Calculated properties

V<sub>4</sub>SnB<sub>2</sub>Se [P-6m2, #187] by r²SCAN => calculated energy band gap 0.0 eV
BeCd<sub>3</sub>Se<sub>4</sub> [I-42m, #121] by HISS+SOC => calculated energy band gap 2.3 eV
Tl3In2Cl2Br3 [Cm] by RS-DDH => calculated energy band gap 3.2 eV
ScAu<sub>5</sub> [P4/mmm, #123] by PBEsol => calculated energy band gap 0.0 eV
Be2C3 [Pnnm], +3.6% uniaxial strain along [010] by HSE06 => calculated energy band gap 1.6 eV
Li<sub>2</sub>SnN<sub>2</sub> [P-3m1, #164] by rSCAN => calculated energy band gap 2.5 eV
LaRuGe [P6<sub>3</sub>/mmc, #194] by r²SCAN => calculated energy band gap 0.0 eV
Na2TlSbSe4 [I-42m] by r²SCAN => calculated energy band gap 2.0 eV
Ga<sub>3</sub>B<sub>2</sub>P<sub>3</sub>Sb<sub>2</sub> [R3m, #160], -0.5% biaxial strain in the (0001) plane by PBEsol => calculated energy band gap 0.0 eV
NbFeNiGa [I-4m2, #119] by r²SCAN+rVV10 => calculated energy band gap 0.0 eV
Ga<sub>2</sub>AlAs<sub>3</sub> [P3m1, #156], +3.6% biaxial strain in the (0001) plane, other dimensions held by DD-PBE0 => calculated energy band gap 0.6 eV
CsAu2RhCl6 [R-3], at 6 GPa by N12-SX => calculated energy band gap 2.8 eV
BaSrAgBi [F-43m, #216], at 2 GPa by PBEsol => calculated energy band gap 0.0 eV
Na<sub>2</sub>LiAu<sub>3</sub>C<sub>6</sub> [R32, #155] by HISS => calculated energy band gap 3.1 eV
B3 AlAs, +2% biaxial strain in the (111) plane by HSE06 => calculated energy band gap 2.1 eV; vs measured: unstrained AlAs (cubic, F-43m): band gap = 2.16 eV (indirect)
In<sub>5</sub>P<sub>2</sub>AsSb<sub>2</sub> [R3m, #160] by HISS => calculated energy band gap 0.2 eV
RhCuAl<sub>3</sub> [I4mm, #107] by PBEsol => calculated energy band gap 0.0 eV
Cu<sub>8</sub>Se<sub>3</sub>O [F-43m, #216] by r²SCAN => calculated energy band gap 1.4 eV
Cu<sub>5</sub>InGe [P4/mmm, #123] by LDA => calculated energy band gap 0.0 eV
Sc<sub>3</sub>Ru<sub>2</sub>Ir [P4/mmm, #123] by HSE06 => calculated energy band gap 0.0 eV
Ga<sub>3</sub>PAsSb [P3m1, #156], on the lattice of In3PAsSb by r²SCAN+SOC => calculated energy band gap 0.0 eV
orthorhombic CrB by r²SCAN-L => calculated energy band gap 0.0 eV; vs measured: band gap = 0 eV (orthorhombic, Bf type, metallic, no gap)
KLaTi<sub>2</sub>O<sub>6</sub> [Imm2, #44] by RS-DDH => calculated energy band gap 3.4 eV
VMo<sub>2</sub>S<sub>5</sub>Se [P3m1, #156] by PBEsol+SOC => calculated energy band gap 0.0 eV